Simulation summary

rev-vdW-DF2 predicts that Al(iPr-amd) adsorbed on Al/Cu-terminated η2-CuAl(001) (axes b < c < a) (iPr-amd: N,N'-diisopropylacetamidinate) (remark: this method missed its lab check) has a formation energy (against Al(s), CH4(g), NH3(g) and H2(g)) of 5.11 eV. harmonic transition-state theory on rev-vdW-DF2 predicts that the reaction Hdmap* → dmap* + H* on Al-terminated NiAl(100) (Hdmap: 1-dimethylamino-2-propanol, dmap: 1-dimethylamino-2-propoxide) (remark: this method missed its lab check on barriers) has a log10 of the forward rate constant in s⁻¹ (200 °C) of 13.0, a log10 of the forward rate constant in s⁻¹ (300 °C) of 13.0, a log10 of the forward rate constant in s⁻¹ (400 °C) of 13.0, a log10 of the backward rate constant in s⁻¹ (300 °C, per site at unit coverages) of -1.8 and a log10 of the reaction probability per collision from the gas (300 °C) of 0.0. r²SCAN predicts that a Ga atom (bonded to 4 O; 3.91 Å from the defect) at an O vacancy holding two H (charge 0; as two H on metals; the missing O was bonded to 3 In and 1 Zn; nearest metals In at 2.1 Å, In at 2.1 Å, Zn at 2.3 Å, In at 2.5 Å and Zn at 2.9 Å) in amorphous In-Ga-Zn-O (In:Ga:Zn = 3:1:1) (remark: such values missed their lab check; a learned potential made the glass) has a quadrupole coupling C_Q of ⁷¹Ga of -8.0 MHz and a field-gradient asymmetry η of 0.27. G0W0@ωB97X-D3(BJ)//ωB97X-D3(BJ) predicts that gaseous V(SH)3 (name: tris(sulfanyl)vanadium) (remark: not checked against measurements) has a binding energy of occupied level 13 (counted from the highest, with levels of like energy grouped) of 11.6 eV, a binding energy of occupied level 14 (counted from the highest, with levels of like energy grouped) of 14.1 eV, a binding energy of occupied level 15 (counted from the highest, with levels of like energy grouped) of 14.3 eV, a binding energy of occupied level 16 (counted from the highest, with levels of like energy grouped) of 22.1 eV and a binding energy of occupied level 17 (counted from the highest, with levels of like energy grouped) of 22.4 eV. optB88-vdW//rev-vdW-DF2 predicts that the reaction Ru(acac)3* → Ru(CH3C(O)CHC(CH2)O)(acac)2* + H* on Ru(0001) precovered with 15.7 Si per nm² (1.59 nm² cell, acac: acetylacetonate) (remark: the same calculation in rev-vdW-DF2 missed its lab check on clean surfaces' barriers; the search may have missed a lower arrangement of the layer) has an activation barrier from the adsorbed reactant of 0.77 eV, a reverse activation barrier from the separately adsorbed products of 2.93 eV and an energy of the transition state relative to the gas-phase reactant of -0.63 eV. HSE06 on r²SCAN geometries predicts that an H atom (neighbours Ga at 1.56 Å (which has 3 O); nearest O at 2.79 and 2.85 Å) at an O vacancy holding one H (charge 0; as H on metal; the missing O was bonded to 3 Ga; nearest metals Ga at 1.9 Å, Ga at 2.1 Å, Ga at 2.3 Å, Ga at 3.1 Å and Ga at 3.1 Å) in a-Ga2O3 (remark: a learned potential made the glass; this form is never the stable one in HSE06) has a net s spin on the atom (in its PAW sphere) of 0.002 electrons. HSE06-D3(BJ) on r²SCAN+rVV10 geometries predicts that a MoS2 multilayer of 6 layers in the AbA BcB CaC BcB CaC BcB stacking order (stacking listed bottom to top, anions in uppercase) (remark: not checked against measurements) has an electrostatic potential step (vacuum above minus below) of -51.0 mV and an out-of-plane 2D polarization (positive upward) of -0.452 pC/m. r²SCAN gives an O atom (bonded to 1 In and 2 Ga; to 2 In and 2 Ga without the defect; 3.05 Å from the defect) at an O vacancy (charge 0; the missing O was bonded to 2 In and 2 Zn; nearest metals Zn at 1.8 Å, In at 1.9 Å, Zn at 2.1 Å, In at 2.4 Å and Ga at 3.4 Å) in amorphous In-Ga-Zn oxide (In:Ga:Zn = 4:2:3) (remark: such values missed their lab check; a learned potential made the glass; the sign means little, as η is near 1) a quadrupole coupling C_Q of ¹⁷O of -2.84 MHz and a field-gradient asymmetry η of 0.98. PBEsol ΔSCF on r²SCAN geometries gives technetium incorporated on the titanium sublattice in rutile (TiO2) (charge +3, atom: O with 1 Tc at 1.80 Å and 2 Ti at 2.14 Å, 1.8 Å from the defect) (remark: such values missed their lab check) a core-level O 1s binding-energy shift (relative to the perfect crystal) of 0.67 eV. harmonic transition-state theory on RPBE//rev-vdW-DF2 gives the elementary step MoCl5* → MoCl4* + Cl* on H-covered Mo(321) with 10.8 preadsorbed H atoms per nm² (simulation cell of 1.11 nm² in the surface plane) (remark: it may split as it lands; the saddle has no imaginary mode on a rigid slab; the layer rearranges into a higher form than its reference, and a lower one may exist; may be too fast, as any rise to the separated fragments isn't counted; further bonds break past the saddle) a log10 of the forward rate constant in s⁻¹ (200 °C) of 10.1, a log10 of the forward rate constant in s⁻¹ (300 °C) of 10.6 and a log10 of the forward rate constant in s⁻¹ (400 °C) of 10.9. GGA-PBEsol gives the band of the bend of OH bonded to Si (mixed with the motion of the slab's own bonds; the lower in wavenumber of 2 such; one mode per cell) at the reacting site before the step O-H* + SiMe3Cl → O-SiMe2Cl* + CH4 on amorphous SiO2 surface model (OH coverage = 4.1 nm⁻²) (lateral cell size 1.5 nm²) (remark: not checked against measurements; one small patch, and a learned potential made the glass; less sure, as it couples to atoms that were held) an infrared intensity (per cell, field normal to the surface) of 21 km/mol. r²SCAN on PBEsol geometries predicts that Pt-site Co impurity at the 60° dislocation (b = 1/2⟨110⟩) in Pt in Fm-3m, No. 225 (b = 1/2⟨110⟩, line direction ⟨110⟩, slip plane (111), defect spacing of 8.3 Å along the line) (remark: this method missed its lab check in other metals; relaxed with another moment than this method's) has a binding energy to the dislocation (positive if they attract) of 0.02 eV. PBEsol on r²SCAN+rVV10 geometries gives a short-circuited TaN(111)/Hf0.5Zr0.5O2(001)/TaN(111) capacitor with a polar Pca2_1 film and Ta-terminated electrodes (ordered-alloy film of 8 cation layers, rocksalt TaN strained to the film lattice, monodomain with sharp interfaces, P relative to cubic fluorite, 1/2 N added per outermost cation at the top interface, P directed toward the top electrode) (remark: the same calculation in HSE06 missed its lab check; an electrode reconstructed; the film became distorted at an interface) an electron barrier (interface that the polarization points away from) of 0.90 eV, an electron barrier (interface that the polarization points toward) of 0.76 eV, a hole barrier (interface that the polarization points away from) of 3.13 eV and a hole barrier (interface that the polarization points toward) of 3.27 eV. transition-state theory on HSE06-D3(BJ)//r²SCAN+rVV10 predicts that the ligand transfer F* + SOCl2 → Cl* + SOFCl, which hands Cl to a top Al atom (originally bonded to 4 F and 2 O) on a-AlOF (lateral cell area of 1.39 nm²) (remark: r2SCAN+rVV10 missed its lab check on barriers; a higher saddle may lie on the way; a lower path may exist; one site of one small amorphous model; the barrier may be largely the molecule's release from another site; the starting site has a lower form) has a log10 of the rate of crossing the barrier in s⁻¹ (from the gas at 1 Torr, per free site, 150 °C) of -8.0, a log10 of the rate of crossing the barrier in s⁻¹ (from the gas at 1 Torr, per free site, 250 °C) of -6.5, a log10 of the rate of crossing the barrier in s⁻¹ (from the gas at 1 Torr, per free site, 350 °C) of -5.4, a log10 of the rate constant of crossing the barrier in s⁻¹ (from the adsorbed state, 150 °C) of -6.6, a log10 of the rate constant of crossing the barrier in s⁻¹ (from the adsorbed state, 250 °C) of -2.9 and a log10 of the rate constant of crossing the barrier in s⁻¹ (from the adsorbed state, 350 °C) of -0.5. DD-PBE0 gives an O vacancy in amorphous In-Si oxide (In:Si = 5:1) (remark: a learned potential made the glass; not checked against measurements; leaves out sites that trap nothing; some of its traps are shallow in r2SCAN, and may ionise in a larger cell) a standard deviation over sites of the transition level (+2/0) of 0.53 eV, a standard deviation over sites of the transition level (+2/0, after any downhill hop at each charge) of 0.47 eV and a standard deviation over sites of the transition level (+2/0, with both charges kept at one site) of 0.54 eV. r²SCAN predicts that an O atom (bonded to 3 In; 3.42 Å from the defect) at an O vacancy holding one H (charge -1; as H on metal; the missing O was bonded to 2 In and 1 Ga; nearest metals Ga at 1.9 Å, In at 2.2 Å, In at 2.3 Å, In at 3.0 Å and In at 3.6 Å) in amorphous indium gallium oxide with an atomic In:Ga ratio of 2:1 (remark: not checked against measurements; a learned potential made the glass; it may ionize in a larger cell; metals trap two of the electrons, and in HSE06 such forms are almost never as stable as charge +1; includes a lasting rearrangement of the glass; without the cell's charged background, about 0.2 eV higher per unit of positive charge; with the core hole its sign may differ) has an initial-state O 1s binding-energy shift (relative to its element's mean in the defect-free film) of -0.51 eV and an initial-state O 1s binding-energy shift (relative to the same atom without the defect) of 0.13 eV.